Q: What does HSE06 on r2SCAN geometries give for Au on Si's site at the perfect 60° dislocation in Si (Fd-3m) (Burgers vector 1/2⟨110⟩, line along ⟨110⟩, glide plane (111), core structure: glide set, with a 5/7 ring and its core atoms paired along the line, one defect per 15.4 Å of line) (remark: not checked against measurements)?
A: The ground-state charge of the core-segregated defect with EF at the middle of the band gap is 0.00 e, the thermodynamically stable defect charge state in bulk, midgap Fermi level is 0.00 e, the ε(+1/0) − E_VBM,bulk at the core is 0.55 eV, the (+1/0) transition level above the bulk valence band maximum for the defect in bulk material is 0.26 eV and the (0/-1) transition level above the bulk valence band maximum for the defect in bulk material is 0.67 eV.

Q: What does r2SCAN+rVV10 give for the etch step *Ga + *AsH + HF(g) + H2O(g) → *Ga-F + *AsH-H + H2O(g) (HF splitting its H-F bond over Ga and AsH, with H2O as the proton's relay) on GaAs(100)-(2×2), ending in As dimers with one H each (1.28 nm² cell)?
A: The ZPE correction to the activation energy from the adsorbed state is -0.10 eV, the ZPE(TS) − ZPE(separated reactants) is 0.05 eV, the zero-point-energy correction to the reactant co-adsorption energy before reaction is 0.15 eV and the change in zero-point energy from the separated reactants to the separated products is -0.02 eV.

Q: What does HSE06 ΔSCF give for a Si atom (bonded to 2 O at 1.64 to 1.65 Å and 2 Si at 2.28 to 2.32 Å; bonded to the added O; 1.2 Å into the Si from the interface) at interstitial O (charge 0; 0.5 Å into the Si from the interface) in a stack of Si₄O₅N₂/Si(001) (remark: atoms' shifts narrowly missed their lab check; one small model of the interface; the frozen core made Si's shifts 12% too large in test molecules)?
A: The Si 2p core-level binding-energy shift ΔEB from the average peak position inside the pristine silicon is 1.39 eV.

Q: What does RPBE give for Be at the Cu(111)/β-Si₃N₄(0001) coincidence interface (Γ = 1/0.50 atoms/nm², 9:1 interface supercell, twisted by 0°, Si₃N₄ lattice strained -0.3% and -0.3%) (remark: not checked against measurements; an idealized interface, with no sites tried inside the Si3N4)?
A: The ΔE_seg for the most stable segregation site, bulk Cu substitutional reference (negative = attractive) is -0.52 eV.